Computed values

DFT-r2SCAN predicts that substitutional scandium on the tantalum site in TaP (I4₁md) (sublattice concentration 1/18) (remark: doubtful) has a substitution energy of -0.01 eV. DFT-HSE06 gives Cu substituting for Nb in Ba3SrNb2O9 (P-3m1) (1 in 4) (remark: doubtful: it includes the strain energy of another functional's geometry) a substitution energy of 12.84 eV. DFT-HSE06 predicts that substitutional phosphorus on the gallium site in SC16 GaAs (Pa3̄) (sublattice concentration 1/16) (remark: doubtful: it includes the strain energy of another functional's geometry) has a substitution energy of 1.70 eV. DFT-PBEsol predicts that Ti substituting for V (site 4 of 4) in V15Rh (Pm-3m) (1 in 30) has a substitution energy of 0.25 eV. r2SCAN+SOC gives W substituting for Ta in a sheet of PtTa2Se6 (1 in 6) (remark: doubtful: it includes the strain energy of another functional's geometry) a substitution energy of 1.92 eV. PET-OMat-S (machine-learned potential) predicts that Mn substituting for V in Ta2VMoC2 (P3m1) (1 in 4) has a substitution energy of 0.85 eV. r2SCAN+SOC predicts that La substituting for Y in MgYSc4 (P4/mmm) (1 in 4) has a substitution energy of 0.04 eV. SCAN+rVV10 predicts that Pb substituting for In (site 2 of 6) in In6NP3As2 (Pm) (1 in 12) (remark: doubtful: it includes the strain energy of another functional's geometry) has a substitution energy of 1.17 eV. DFT-r2SCAN gives Se substituting for Sb in In5NAs3Sb (R3m) (1 in 4) a substitution energy of -1.17 eV. DFT-PBEsol predicts that substitutional mercury on the aluminum site in A15 V₃Al (sublattice concentration 1/8) has a substitution energy of 0.80 eV. DFT-PBEsol gives substitutional niobium on the molybdenum site in Sn₂Mo₂S₇Te (Cm) (sublattice concentration 1/6) (remark: doubtful: the cell isn't fully relaxed) a substitution energy of -0.97 eV. MACE-MPA-0 (machine-learned potential) gives substitutional cadmium on the magnesium site in Ca₄MgAg₅ (P4/mmm) (sublattice concentration 1/4) a substitution energy of 0.19 eV. DFT-PBEsol gives substitutional zinc on the iron site in Fe-langasite Sr₃Fe₃Si₂SbO₁₄ (sublattice concentration 1/6) (remark: not the ground state; doubtful: two programs disagree under PBEsol) a substitution energy of -0.12 eV. DFT-HSE06 gives substitutional zirconium on the lutetium site in LuPtAl (Pnma) (sublattice concentration 1/8) a substitution energy of 0.49 eV. DFT-PBEsol predicts that substitutional ruthenium on the palladium site (next to 6 Ge, 2 Ni and 2 Pt) in PtPd₂Ni₅Ge₈ (Pm) (sublattice concentration 1/4) has a substitution energy of 0.39 eV. DFT-PBEsol gives substitutional phosphorus on the nitrogen site in LaCN₂F (Cmcm) (sublattice concentration 1/20) a substitution energy of 3.11 eV. DFT-r2SCAN predicts that substitutional radium on the cesium site (site 2 of 2) in CsFeF₄ (P4/nmm) (sublattice concentration 1/4) (remark: not the ground state; doubtful: the cell's symmetry or starting geometry may have kept it from a lower structure) has a substitution energy of -3.21 eV. DFT-PBEsol gives substitutional sulfur on the selenium site (site 2 of 6) in Bi₃InSe₆ (P2₁/m) (sublattice concentration 1/24) a substitution energy of -0.02 eV. DFT-r2SCAN predicts that Ba substituting for Sr in Sr3Rh2Zn (R-3c) (1 in 12) has a substitution energy of 0.00 eV. PET-OMat-S (machine-learned potential) gives substitutional iron on the copper site (site 1 of 2) in Cu₃Si (Pmmn) (sublattice concentration 1/24) a substitution energy of 0.15 eV. DFT-HSE06 predicts that Zn substituting for Mg (13-fold site) in Mg4CuIn (C2/c) (1 in 16) has a substitution energy of 0.33 eV. r2SCAN+rVV10 gives substitutional iron on the nickel site in NiB₂SiO₆ (R3̄) (sublattice concentration 1/7) (remark: doubtful: the run may have ended in a false, metastable or unconverged electronic or spin state) a substitution energy of 0.21 eV. optB86b-vdW gives substitutional antimony on the phosphorus site (next to 1 Nb and 5 Ta) in ordered Ta₀.₅Nb₀.₅P (Pc) (sublattice concentration 1/16) (remark: doubtful: it includes the strain energy of another functional's geometry) a substitution energy of 2.78 eV. DFT-PBEsol gives substitutional gadolinium on the scandium site in 2H-ScCuO₂ (P6₃/mmc) (sublattice concentration 1/8) a substitution energy of 0.76 eV.